Calculated properties

Q: What does r²SCAN give for Se substituting for N in Ti2InN [P63/mmc] (1 in 8)?
A: The lattice parameter along the a axis is 3.135 angstrom, the c-axis length is 14.07 angstrom, the average distance from the dopant site to its 6 nearest neighbors is 2.368 angstrom and the per-atom volume change ΔV/V_0 is 4.638 %.